Calculated properties

Cu [Fm-3m, no. 225], (111) cleavage through a layer of substitutional Au on Cu sites, Γ_Au = 4.52 nm⁻² (1 per 4 primitive 2D cells), cell charge q = 0, cleaved between atomic planes spaced by 2.06 Å by PBEsol on rescaled r2SCAN geometries (remark: not checked against measurements) → change in the rigid work of separation per Au atom (from the pure crystal's) -0.50 eV, peak traction (in rigid separation, estimated at r2SCAN's peak opening) 21.6 GPa, relative change in the peak traction (from the pure crystal's, estimated at r2SCAN's peak opening) -8.9 %